Computed values

aqueous reaction of H3PO4 with Si(NH2)2(OH)–NHSiH3 (a molecular model of silicon nitride) to cleave the Si–N linkage, 2 further explicit waters, etchant at 1 mol/L, associative path by ωB97M-V/SMD//B3LYP-D4 (remark: this method missed its lab check) → Gibbs energy of the reactant complex relative to the separated reactants (25 °C) -21.9 kJ/mol, Gibbs energy of the first transition state relative to the separated reactants (Si-O forms and H transfer, 25 °C) 6.5 kJ/mol, Gibbs energy of the first intermediate relative to the separated reactants (adduct, 25 °C) -62.9 kJ/mol, Gibbs energy of the second transition state relative to the separated reactants (Si-O forms, 25 °C) -27.4 kJ/mol, Gibbs energy of the second intermediate relative to the separated reactants (adduct, 25 °C) -41.5 kJ/mol, Gibbs energy of the third transition state relative to the separated reactants (2 H transfers, 25 °C) -16.8 kJ/mol
Si•(Si₂Ge) dangling bond near the HfO2/SiO2/Si0.75Ge0.25(001) interface with the Si0.75Ge0.25 held to the Si in-plane lattice, 0.4 Å into the Si0.75Ge0.25 from interface 1, the upper (001) face of Si0.75Ge0.25 against SiO2, total charge 0, reaction: Si• + NH3 → Si-NH2 + H by r2SCAN (remark: one path at one site in one model; the bonds that change differ from those named; the released atom ends up bonded, not free; not checked against measurements) → forward barrier 1.42 eV
wurtzite AlN [P63mc], Y on Al's site next to a vacancy of N, in its lowest form at each charge by r2SCAN (remark: not checked against measurements) → relaxation volume (charge +1, Fermi level at the valence band top) 9.4 Å³, relaxation volume (charge +1, Fermi level at the conduction band bottom) 16.2 Å³, slope of the formation energy with tensile biaxial strain in the (001) plane (charge +1, Fermi level at the valence band top) -138 meV/%, slope of the formation energy with tensile strain under uniaxial stress along [100] (charge +1, Fermi level at the valence band top, minimum over orientations) -65 meV/%, slope of the formation energy with tensile strain under uniaxial stress along [100] (charge +1, Fermi level at the valence band top, maximum over orientations) -18 meV/%
cobalt aluminide [#221], under a constant hydrostatic pressure of 4 GPa, in shear on (110) along [001], other stresses relaxed, stress and strain counted from the hydrostatic state by PBEsol → true shear stress (at 1.4% shear strain) 2.26 GPa, true shear stress (at 3.5% shear strain) 5.60 GPa, true shear stress (at 7% shear strain) 10.8 GPa, true shear stress (at 10.5% shear strain) 15.4 GPa, true shear stress (at 14% shear strain) 19.0 GPa, true shear stress (at 17.5% shear strain) 21.7 GPa
α-cristobalite SiO2(101) with 4.9 single silanols per nm², reaction O-AlMe(OiPr)* + OH → O-Al(OH)(OiPr)* + Me (ligand's substitution by a radical; following O-H* + AlMe2(OiPr) → O-AlMe(OiPr)* + CH4; the grafted Al is bonded to one O and one OH of the surface), 1.63 nm² cell by r2SCAN+rVV10 (remark: not checked against measurements) → reaction energy (from the separated reactants to the separated products) -2.08 eV, reaction energy (from the separated reactants to the adsorbed products, before desorption) -2.41 eV, desorption energy of the gaseous product 0.32 eV
an O vacancy with added 2 H near the interface of Al2O3 on GaN(0001), 1.1 Å into the amorphous Al2O3 from interface 1, the Ga face, (0001), of GaN against Al2O3 by HSE06 (remark: one site in one model; this method missed its lab check) → isotropic Ga-69 hyperfine coupling of the atom with the most spin (charge state +1) 2880.9 MHz
MoSi2 [I4/mmm], cleavage through a sheet of In on Si sites in the (001) plane, C11b structure, 2.44 In per nm² or 1 per 4 primitive cells of the plane, neutral cell, cut between atomic planes 1.33 Å apart, with Si outermost on both sides by r2SCAN → rigid separation energy (at a rigid opening of 2.2 Å) 4.022 J/m², rigid separation energy (rigidly separated, far apart) 4.393 J/m²
zinc-blende SiGe, point defect Fe_Si, an ordered alloy, in its lowest form at each charge by HSE06 (remark: not checked against measurements) → relaxation volume (charge -2, Fermi level at the valence band top) 5.4 Å³, relaxation volume (charge -2, Fermi level at the conduction band bottom) 11.0 Å³, slope of the formation energy with tensile biaxial strain in the (001) plane (charge -2, Fermi level at the valence band top, minimum over orientations) -44 meV/%, slope of the formation energy with tensile biaxial strain in the (001) plane (charge -2, Fermi level at the valence band top, maximum over orientations) -23 meV/%, slope of the formation energy with tensile strain under uniaxial stress along [110] (charge -2, Fermi level at the valence band top, minimum over orientations) -21 meV/%, slope of the formation energy with tensile strain under uniaxial stress along [110] (charge -2, Fermi level at the valence band top, maximum over orientations) -11 meV/%
a-GaZnO (Ga:Zn = 1:2), Zn atom (bonded to 5 O; 3.80 Å from the defect) at interstitial H (charge -1; as H on metal; nearest metals Zn at 1.6 Å, Zn at 2.0 Å, Zn at 2.4 Å, Ga at 2.5 Å and Ga at 2.9 Å) by r2SCAN (remark: not checked against measurements; a learned potential made the glass; usually not the lowest form at this charge; includes a lasting rearrangement of the glass; without the cell's charged background, about 0.2 eV higher per unit of positive charge; with the core hole its sign may differ) → initial-state Zn 1s binding-energy shift (relative to its element's mean in the defect-free film) -0.40 eV, initial-state Zn 1s binding-energy shift (relative to the same atom without the defect) -0.23 eV
SiHCl3 on CoSi(100) (Co/Si termination) precovered by N,N′-diisopropylacetamidinate at 1.3 per nm², 1.56 nm² cell, iPr-amd: N,N'-diisopropylacetamidinate by optB88-vdW//rev-vdW-DF2 (remark: the same calculation in rev-vdW-DF2 missed its lab check on clean surfaces) → adsorption energy (negative if bound) -0.62 eV
titanium disilicide [#70], point defect Os_Ti by r2SCAN → Bader charge of Os -1.11 e, magnetic moment of Os 0 μB, relaxation volume -6.3 Å³, shortest Os-Si distance 2.54 Å, shortest Os-Ti distance 3.20 Å
a-GaZnO (Ga:Zn = 5:1), O atom (neighbours Ga at 1.85 Å (which has 5 O), Ga at 1.90 Å (3 O), Zn at 1.97 Å (5 O); 3.24 Å from the defect) at an O vacancy (charge 0; the missing O was bonded to 3 Ga; nearest metals Ga at 1.5 Å, Ga at 1.7 Å, Ga at 2.9 Å, Ga at 3.0 Å and Zn at 3.5 Å) by r2SCAN (remark: not checked against measurements; a learned potential made the glass; with the core hole its sign may differ) → initial-state O 1s binding-energy shift (relative to its element's mean in the defect-free film) -0.50 eV, initial-state O 1s binding-energy shift (relative to the same atom without the defect) -0.30 eV